Computed values

In$_2$AlSb$_3$ (Imm2, no. 44) / r²SCAN (remark: without LO-TO splitting) / highest-frequency Γ mode without LO–TO splitting: 303 cm-1
Cd4SSeTe2 (R3m), +3% biaxial strain in the (0001) plane / GGA-PBE / ε$_⊥$ (normal to the (0001) plane): -2.281 %
Sc2Ge2Te5 (P-3m1), -2% biaxial strain in the (0001) plane / B3LYP / theoretical E$_g$: 1.40 eV
Sr2ZrTiO6 (P4/mmm) / r²SCAN / atomic volume: 13.2 A^3/atom
magnesium germanium arsenide (Pna2$_1$, no. 33) / BLYP+D3 / atomic volume: 25.2 A^3/atom
HfWVC$_3$ (P3m1, no. 156) / GGA-PBE / near-Fermi-level density of states (DOS, window half-width ≈ 0.2 eV): 0.469 states/eV per atom / direction-averaged Drude plasma frequency: 4.243 eV / ħω_p,ab: 4.445 eV / Drude plasma energy ħω_p along the c axis: 3.806 eV / ρ × λ (directional average): 11.87 10⁻¹⁶ Ω m² / ρλ figure of merit for basal-plane transport: 10.65 10⁻¹⁶ Ω m²
indium nitride (P$\bar{6}$m2, no. 187) / GGA-PBE / mean magnitude of the group velocity on the Fermi surface: 4.010 10⁵ m/s / E − E$_{WZ}$: 581.8 meV/atom
YRu$_2$Si$_2$ (I4/mmm, no. 139), under 8 GPa / PET-OMat-S (machine-learned potential) / atomic volume: 16.0 A^3/atom
Li$_2$BiSbO$_6$ (R3, no. 146) / GGA-PBEsol / effective mass of electrons: 0.44 m0
ordered CdSe$_{0.5}$Te$_{0.5}$ (R3m, no. 160) / LDA / formation energy per atom: -0.43 eV per atom
ordered Al$_{0.25}$In$_{0.75}$P (P$\bar{4}$3m, no. 215) / r²SCAN (remark: without LO-TO splitting) / highest-frequency Γ mode without LO–TO splitting: 394 cm-1
CsTe2O6 (Fd-3m) / GGA-PBE / near-Fermi-level density of states (DOS, window half-width ≈ 0.4 eV): 0.072 states/eV per atom
ordered WS$_{0.5}$Se$_{1.5}$ (P$\bar{6}$m2, no. 187), uniaxially strained by -2% along [11$\bar{2}$0] / PBE+D3(BJ) / atomic volume: 19.0 A^3/atom
TiNb$_2$CN$_2$ (P$\bar{3}$m1, no. 164) / GGA-PBE / formation energy per atom: -1.13 eV per atom
Ti$_3$Pd$_3$Ga$_2$B (Amm2, no. 38) / PET-OMat-S (machine-learned potential) / K$_0$: 133 GPa
Hg$_6$S$_2$Se$_3$Te (P3m1, no. 156) / Stillinger-Weber (force field) / atomic volume: 27.9 A^3/atom